compound  system  theory  remark  result
low-density a-InGaZnO4 model with ρ = 5.53 g·cm⁻³  Ga atom (bonded to 4 O; 2.91 Å from the defect) at an O vacancy holding one H (charge -1; as H on metal; the missing O was bonded to 2 In and 1 Ga; nearest metals Ga at 2.0 Å, In at 2.6 Å, In at 2.9 Å, Ga at 2.9 Å and Zn at 3.3 Å)  LAK on r2SCAN geometries  such values missed their lab check; a learned potential made the glass; metals trap two of the electrons, and in HSE06 such forms are almost never as stable as charge +1  ⁷¹Ga C_Q 13.2 MHz
a-In-Ga-O (cation ratio In:Ga = 1:1)  Ga atom (neighbours O at 1.90, 1.96, 1.99 and 2.17 Å; H at 1.67 Å; nearest metal Ga at 3.05 Å; 1.67 Å from the defect) at an O vacancy holding one H (charge +1; as H on metal; the missing O was bonded to 1 In and 2 Ga; nearest metals Ga at 1.8 Å, Ga at 2.2 Å, In at 2.5 Å, Ga at 2.8 Å and In at 3.6 Å)  r²SCAN  such values missed their lab check; a learned potential made the glass  ⁷¹Ga C_Q 16.7 MHz; electric-field-gradient (EFG) asymmetry η 0.83
a-InGaZnO (In:Ga:Zn = 2:1:2)  Ga atom (bonded to 4 O; to 5 O without the defect; 2.69 Å from the defect) at an O vacancy holding one H (charge -1; as H on metal; the missing O was bonded to 2 In and 2 Zn; nearest metals Zn at 2.0 Å, In at 2.1 Å, In at 2.3 Å, Zn at 2.4 Å and Ga at 2.7 Å)  HSE06 on r2SCAN geometries  such values missed their lab check; a learned potential made the glass; it may ionize in a larger cell; metals trap two of the electrons, and in HSE06 such forms are almost never as stable as charge +1  ⁷¹Ga C_Q -27.0 MHz
amorphous In-Ga-Zn oxide (In:Ga:Zn = 1:3:2)  Ga atom (bonded to 4 O; 3.96 Å from the defect) at an O vacancy (charge 0; the missing O was bonded to 2 Ga and 1 Zn; nearest metals Ga at 1.5 Å, Ga at 1.8 Å, Zn at 2.7 Å, Ga at 3.4 Å and Zn at 3.5 Å)  r²SCAN  such values missed their lab check; a learned potential made the glass  ⁷¹Ga C_Q -23.8 MHz; electric-field-gradient (EFG) asymmetry η 0.66